m-ZrO₂, (Cl(O) + V(Zr)) complex, charge -1, on the O site with 3 Zr at 2.05 to 2.16 Å, atom: Zr with 6 O at 1.94 to 2.26 Å and 1 Cl at 2.94 Å, 2.3 Å from the defect / r²SCAN / Zr Bader charge q (ground state) 2.60 e / Bader charge difference Δq of Zr (defective minus pristine crystal) -0.06 e